We ran hybrid DFT (HSE06) on the (010) surface plane of GaIn2P2As [Cm, monoclinic] (6.1 Å thick) and found that its electron affinity is 4.42 eV.
When a neutral carbon self-interstitial (C_i) in Zr6CN2 [P-31m, trigonal] (27-atom supercell, elemental reference states) is calculated with DFT-LDA (remark: doubtful: it includes the strain energy of another functional's geometry), the ΔE_f is -2.24 eV.
When Fe2MnTi3 [P4/mmm, tetragonal] is calculated with DFT (PBEsol), the C13 is 108.3 GPa, the C33 is 391.8 GPa, the C44 is 64.90 GPa, the largest single-site spin moment (m_max) is 0.441 μB and the Poisson's ratio (Hill) is 0.309.
When a neutral cesium vacancy (VCs) in NiFeCs2C6N6 [Fm-3m, cubic] (32 atoms/cell) is calculated with DFT (r2SCAN), the M_tot per cell is 5 μB and the largest single-site spin moment (m_max) is 1.737 μB.
When a silver-for-gold substitution (AgAu) (site 1 of 3) in Sn3Au4Ba2Sb [C222, orthorhombic] (1 in every 12 substituted) is calculated with DFT (PBEsol), the density of states N(E) averaged over approximately E_F ± 0.4 eV is 0.448 states/eV per atom.
We ran hybrid DFT (HSE06) on a (100)-cut slab of Mo4W4Nb3 (around 14 Å in thickness, indices relative to the ordered structure's axes) and found that its density of states N(E) averaged over approximately E_F ± 0.2 eV is 0.433 states/eV per atom.
When Ti3Ge [Cmcm, orthorhombic] is calculated with DFT-LDA, the ΔE_f is -0.49 eV per atom.
When neutral aluminum on the zinc site (AlZn) in AlZnIr2 [P4/mmm, tetragonal] (32-atom supercell, elemental reference states) is calculated with TM (remark: doubtful: it includes the strain energy of another functional's geometry), the ΔE_f is -1.65 eV.
When the (11-20) surface plane of AlLuMgO4 [R3m, rhombohedral] (5.0 Å thick) is calculated with BEEF-vdW (remark: doubtful: it includes the strain energy of another functional's geometry), the specific surface energy is 1.27 J m⁻².
We ran DFT (r2SCAN) on AgCoHf4 [P4/mmm, tetragonal] and found that its density of states N(E) averaged over approximately E_F ± 0.2 eV is 0.537 states/eV per atom, its spin polarisation of the electronic states near the Fermi level is 2.35 % and its largest single-site spin moment (m_max) is 1.286 μB.
We ran DFT-LDA on AlNi5 [P-62m, hexagonal] and found that its magnetic moment per atom is 0.12 μ_B/atom.
We ran hybrid DFT (HSE06) on SnGe7SeTe7 [P1, triclinic] and found that its computed maximum gap around the Fermi energy is 0.293 eV and its computed gap between the highest occupied and lowest unoccupied levels is 0.293 eV.